Simulation summary

crystal  space group  case  method  remark  result
Sn$_2$HfO$_6$  Pmma  -  DFT (r2SCAN)  -  volumetric mass density 7.71 g/cm³; decomposition energy ΔE$_d$ (compound minus competing phases) 16 meV/atom; cohesive energy per atom 5.82 eV atom⁻¹
La4Cu3Si3HI  P3m1  -  DFT (r2SCAN)  the magnetic order is undecided  magnetic moment 0.06 μB per atom
Ir$_4$TaSi  P2$_1$/m  -  DFT (r2SCAN)  -  K$_0$ 315 GPa
PtBa$_4$O$_6$  R$\bar{3}$c  -  DFT (r2SCAN)  -  magnetic moment 0.00 μB per atom
Ta$_2$Te$_2$O$_{11}$  Imm2  -  DFT (r2SCAN)  -  modulus of rigidity (G) 55 GPa; Young's modulus (Y) 141 GPa
(0 1 0)-oriented Al$_2$InAs$_3$ surface  Cc  -  HSE06, as a correction to r²SCAN+rVV10  -  HSE06 E$_{vac}$ − E$_{VBM}$ at the most stable surface 5.60 eV; HSE06 electron affinity 3.54 eV
Na$_2$SeO$_4$  Fddd  -  hybrid DFT (HSE06)  -  calculated smallest direct gap 5.69 eV
(0 0 1)-oriented Al$_4$CoSr surface  Pmma  without spin polarization  DFT (PBEsol)  -  workfunction 2.58 eV
TiW2Si3O14  C2  -  DFT (r2SCAN)  -  magnetic moment 0.00 μB per atom
BeHgF$_4$  Cmcm  -  DFT (r2SCAN)  -  magnetic moment 0.00 μB per atom
ordered AlAs$_{0.0625}$P$_{0.9375}$  P2/m  neutral aluminum vacancy defect, Al-rich regime  DFT (r2SCAN)  -  energy of formation 1.92 eV
La5NSe4  P-1  (110) surface  DFT (r2SCAN)  -  surface energy 0.54 J m⁻²